First-principles data

| formula | symmetry | functional | shear modulus [GPa] | Young's modulus E [GPa] |
|---|---|---|---|---|
| MnSiP5 | Cm | DFT (r2SCAN) | 117 | 271 |
| Mo3TiN4 | P-6m2 | DFT (r2SCAN) | 221 | 550 |
| AgInSe2 (silver indium diselenide) | R3m | r²SCAN+rVV10 | 11 | 32 |
| WTa2Dy2EuN6 | Cmcm | DFT (r2SCAN) | 162 | 402 |
| V2CdMg2O8 | Cmce | DFT (r2SCAN) | 58 | 148 |
| Ca2In2O5 | Pnma | DFT (r2SCAN) | 46 | 122 |
| IrSbAs | P21/c | r²SCAN+rVV10 | 99 | 245 |
| Sn2ZrO6 | P-31m | DFT (r2SCAN) | 102 | 261 |
| YK2O2 | P-3m1 | DFT (r2SCAN) | 14 | 38 |
| ordered SnTe0.5Se0.5 | P21/c | r²SCAN+rVV10 | 16 | 41 |
| GaNi3TeSe | P63mc | DFT (r2SCAN) | 23 | 59 |
| CuLiS | R-3m | r²SCAN+D4 | 37 | 93 |
| orthorhombic yttrium tungstate | - | DFT (r2SCAN) | 17 | 44 |
| ZrSc | P-6m2 | DFT (r2SCAN) | 41 | 104 |
| Pt2CoFe | P4/mmm | DFT (r2SCAN) | 96 | 251 |
| Cu2Ba2RaO5 | Cmcm | r²SCAN+U | 37 | 98 |
| vysotskite (PdS) | P42/m | DFT (r2SCAN) | 36 | 98 |
| ordered GaTe0.5Se0.5 | P63mc | r²SCAN+rVV10 | 18 | 44 |
| BaRu4B4 | P42/n | DFT (r2SCAN) | 89 | 235 |
| BeGa2O4 | P21/m | DFT (r2SCAN) | 53 | 144 |
| Cu2Tl2SiTe4 | Ibam | r²SCAN+rVV10 | 10 | 28 |
| Fe12Th11C18 | I-43m | DFT (r2SCAN) | 78 | 201 |
| MgNi3O4 | Pm-3m | r²SCAN+U | 116 | 292 |
| MgCaNaSbSe | P3m1 | DFT (r2SCAN) | 24 | 60 |